DFT results

Within HSE06 on r2SCAN+rVV10 geometries, Pbca ZrO2 with 6.25% Al on the cation sublattice, charge-compensating vacancies on 1.56% of O sites and plane-by-plane dopant filling of adjacent cation planes perpendicular to the polar phase's c axis (relaxed lattice, Zr30Al2O63 simulation cell) (remark: not checked against measurements) is found to have an E − E_Pca2_1 of 11.6 meV per formula unit.

antipolar Pbca HfO2 co-doped with 12.5% Gd on the cation sublattice and 6.25% F on the anion sublattice (cell and ions relaxed to zero stress, single Hf28Gd4O60F4 SQS cell) was studied in PBEsol (remark: not checked against measurements), where its E − E_Pca2_1 equals -11.8 meV per formula unit.

Within r2SCAN+rVV10, tetragonal (P42/nmc) HfO2 co-doped with 3.12 at.% Si and 3.12 at.% Ce (cation basis) (cell and ions relaxed to zero stress, single Hf30SiCeO64 SQS cell) (remark: this method missed its lab check; the tetragonal cell is distorted, and is tetragonal only on average) is found to have an E − E_Pca2_1 of 6.3 meV per formula unit.

Within LDA, Mg/Mo co-substituted HfO2 (monoclinic, P21/c) with cation fractions of 3.12% and 3.12%, respectively (cell and ions relaxed to zero stress, single Hf30MgMoO64 SQS cell) (remark: not checked against measurements) is found to have an E − E_Pca2_1 of -47.7 meV per formula unit.

antipolar o-HfO2 (Pbca) containing 12.5% Al and 6.25% Si on a cation basis plus compensating V_O on 3.12% of the O sublattice (cell and ions relaxed to zero stress, single Hf26Al4Si2O62 SQS cell) was studied in PBEsol (remark: not checked against measurements), where its E − E_Pca2_1 equals -16.0 meV per formula unit.

Within HSE06 on r2SCAN+rVV10 geometries, antipolar o-Hf0.75Zr0.25O2 (Pbca) with 6.25% Ba cation substitution compensated by 3.12% vacancies on the O sublattice (cell and ions relaxed to zero stress, single Hf23Zr7Ba2O62 SQS cell) (remark: not checked against measurements) is found to have an E − E_Pca2_1 of -23.7 meV per formula unit.

Within r2SCAN+rVV10, ZrO2 in the tetragonal P42/nmc structure with Sc replacing 6.25% of the cations and H replacing 3.12% of the anions (cell and ions relaxed to zero stress, single Zr30Sc2O62H2 SQS cell) (remark: this method missed its lab check) is found to have an E − E_Pca2_1 of 23.3 meV per formula unit.

Within PBEsol, tetragonal (P42/nmc) Hf0.5Zr0.5O2 with S on 6.25% of the anion sites (cell and ions relaxed to zero stress, single Hf16Zr16O60S4 SQS cell) (remark: the same calculation in r2SCAN+rVV10 missed its lab check; the tetragonal cell is distorted, and is tetragonal only on average) is found to have an E − E_Pca2_1 of 48.4 meV per formula unit.

monoclinic (P21/c) Hf0.5Zr0.5O2 with Al on 6.25% of the cation sites, Ti on 3.12% of the cation sites and compensating vacancies on 1.56% of the O sites (stress-free, one quasi-random Zr15Hf14Al2TiO63 cell) was studied in PBEsol (remark: not checked against measurements), where its E − E_Pca2_1 equals -46.2 meV per formula unit.

Tm:HfO2 in the non-polar Pbcn phase, with Tm on 6.25% of cation sites and compensating V_O on 1.56% of O sites (cell and ions relaxed to zero stress, single Hf30Tm2O63 SQS cell) was studied in PBEsol (remark: not checked against measurements), where its E − E_Pca2_1 equals 86.8 meV per formula unit.

Within PBEsol, Hf0.75Zr0.25O2:Si (3.12 cat%) in the monoclinic P21/c phase (cell and ions relaxed to zero stress, single Hf23Zr8SiO64 SQS cell) (remark: not checked against measurements) is found to have an E − E_Pca2_1 of -56.3 meV per formula unit.

antipolar orthorhombic (Pbca) ZrO2 with Y on 3.12% of the cation sites, Gd on 3.12% of the cation sites and compensating vacancies on 1.56% of the O sites (stress-free, one quasi-random Zr30YGdO63 cell) was studied in HSE06 on r2SCAN+rVV10 geometries (remark: not checked against measurements), where its E − E_Pca2_1 equals -2.8 meV per formula unit.

Within r²SCAN, antipolar orthorhombic (Pbca) HfO2 with N on 3.12% of the anion sites and F on 3.12% of the anion sites (relaxed lattice, Hf32O60N2F2 simulation cell) (remark: not checked against measurements) is found to have an E − E_Pca2_1 of -14.7 meV per formula unit.

Ca/Nb-codoped HfO2 in the antipolar Pbca phase, 3.12 cation% Ca and 6.25 cation% Nb (cell and ions relaxed to zero stress, single Hf29Nb2CaO64 SQS cell) was studied in LDA (remark: not checked against measurements), where its E − E_Pca2_1 equals -18.7 meV per formula unit.

tetragonal (P42/nmc) Hf0.5Zr0.5O2 co-doped with 3.12 at.% Sc and 3.12 at.% P (cation basis) (cell and ions relaxed to zero stress, single Hf15Zr15ScPO64 SQS cell) was studied in HSE06 on r2SCAN+rVV10 geometries (remark: the same calculation in r2SCAN+rVV10 missed its lab check), where its E − E_Pca2_1 equals -17.2 meV per formula unit.

Y-doped monoclinic Hf0.75Zr0.25O2 (P21/c) with Y on 12.5% of cation sites and charge-compensating vacancies on 3.12% of O sites (cell and ions relaxed to zero stress, single Hf21Zr7Y4O62 SQS cell) was studied in LDA (remark: not checked against measurements), where its E − E_Pca2_1 equals -17.2 meV per formula unit.

monoclinic HfO2 (P21/c) with Ca on 3.12% of its metal sites, 1.56% of its O sites vacant as charge compensation and an extra 3.12% vacant without it (cell and ions relaxed to zero stress, single Hf31CaO61 SQS cell) was studied in HSE06 on r2SCAN+rVV10 geometries (remark: not checked against measurements; a structure wasn't relaxed in its final electronic state; sensitive to the k-mesh or electronic state), where its E − E_Pca2_1 equals -52.8 meV per formula unit.

Within LDA, monoclinic HfO2 (P21/c) with compensating vacancies on 3.12% of the O sites and 12.5 cat.% Y successively filling adjacent cation planes perpendicular to the b axis of the polar phase (relaxed lattice, Hf28Y4O62 simulation cell) (remark: not checked against measurements) is found to have an E − E_Pca2_1 of -14.6 meV per formula unit.

Within LDA, tetragonal (P42/nmc) HfO2 with S on 3.12% of the anion sites (relaxed lattice, Hf32O62S2 simulation cell) (remark: the same calculation in r2SCAN+rVV10 missed its lab check; the tetragonal cell is distorted, and is tetragonal only on average) is found to have an E − E_Pca2_1 of 54.1 meV per formula unit.

Within r²SCAN, La/W-codoped ZrO2 in the antipolar Pbca phase, 6.25 cation% La and 3.12 cation% W (cell and ions relaxed to zero stress, single Zr29La2WO64 SQS cell) (remark: not checked against measurements) is found to have an E − E_Pca2_1 of -9.0 meV per formula unit.

Within r2SCAN+rVV10, Eu-doped monoclinic ZrO2 (P21/c) with Eu on 6.25% of cation sites and charge-compensating vacancies on 1.56% of O sites (cell and ions relaxed to zero stress, single Zr30Eu2O63 SQS cell) (remark: not checked against measurements) is found to have an E − E_Pca2_1 of -20.3 meV per formula unit.

P21/c HfO2 co-doped with 6.25% Y and 6.25% Gd on the cation sublattice, charge-compensated by vacancies on 3.12% of O sites (cell and ions relaxed to zero stress, single Hf28Y2Gd2O62 SQS cell) was studied in HSE06 on r2SCAN+rVV10 geometries (remark: not checked against measurements), where its E − E_Pca2_1 equals -42.8 meV per formula unit.

Within HSE06 on r2SCAN+rVV10 geometries, Si/Ce-codoped Hf0.5Zr0.5O2 in the antipolar Pbca phase, 6.25 cation% Si and 6.25 cation% Ce (cell and ions relaxed to zero stress, single Hf14Zr14Si2Ce2O64 SQS cell) (remark: not checked against measurements) is found to have an E − E_Pca2_1 of 26.1 meV per formula unit.

monoclinic (P21/c) Hf0.25Zr0.75O2 with Sc on 6.25% of the cation sites and compensating vacancies on 1.56% of the O sites (stress-free, one quasi-random Zr23Hf7Sc2O63 cell) was studied in r²SCAN (remark: not checked against measurements), where its E − E_Pca2_1 equals -53.6 meV per formula unit.

Within PBEsol, antipolar orthorhombic (Pbca) HfO2 with La on 3.12% of the cation sites and P on 3.12% of the cation sites (stress-free, one quasi-random Hf30LaPO64 cell) (remark: not checked against measurements) is found to have an E − E_Pca2_1 of 4.4 meV per formula unit.

Within PBEsol, monoclinic (P21/c) HfO2 with La on 12.5% of the cation sites and compensating vacancies on 3.12% of the O sites, with the dopants clustered on neighbouring sites (stress-free, Hf28La4O62 cell) (remark: not checked against measurements; the polar phase is strongly distorted) is found to have an E − E_Pca2_1 of -17.7 meV per formula unit.

barium- and tungsten-codoped Hf0.5Zr0.5O2, space group Pbcn (No. 60), cation-site fractions 3.12% Ba and 3.12% W (cell and ions relaxed to zero stress, single Hf15Zr15BaWO64 SQS cell) was studied in r2SCAN+rVV10 (remark: not checked against measurements), where its E − E_Pca2_1 equals 44.6 meV per formula unit.

monoclinic (P21/c) ZrO2 with Sc on 12.5% of the cation sites and Mo on 6.25% of the cation sites (stress-free, one quasi-random Zr26Sc4Mo2O64 cell) was studied in LDA (remark: not checked against measurements), where its E − E_Pca2_1 equals -46.6 meV per formula unit.

Pbca-phase Hf0.5Zr0.5O2:La (La on 6.25% of cation sites) with compensating vacancies on 1.56% and further uncompensated vacancies on 3.12% of O sites (cell and ions relaxed to zero stress, single Hf15Zr15La2O61 SQS cell) was studied in r2SCAN+rVV10 (remark: not checked against measurements), where its E − E_Pca2_1 equals -9.4 meV per formula unit.

Within PBEsol, monoclinic (P21/c) ZrO2 with N on 3.12% of the anion sites and Cl on 3.12% of the anion sites (relaxed lattice, Zr32O60N2Cl2 simulation cell) (remark: not checked against measurements) is found to have an E − E_Pca2_1 of -59.7 meV per formula unit.

Al/P co-substituted HfO2 (monoclinic, P21/c) with cation fractions of 3.12% and 3.12%, respectively (cell and ions relaxed to zero stress, single Hf30AlPO64 SQS cell) was studied in PBEsol (remark: not checked against measurements; a more distorted form of the stress-free polar phase is lower), where its E − E_Pca2_1 equals -59.6 meV per formula unit.

Within r2SCAN+rVV10, antipolar orthorhombic (Pbca) ZrO2 with Mg on 3.12% of the cation sites and Mo on 3.12% of the cation sites (stress-free, one quasi-random Zr30MgMoO64 cell) (remark: not checked against measurements) is found to have an E − E_Pca2_1 of -13.2 meV per formula unit.